{"formula": "tetragonal Mg₂AuGaSe₄", "sg": "I4̄2m", "xc": "PBEsol", "ΘD (elastic) [K]": 200.0}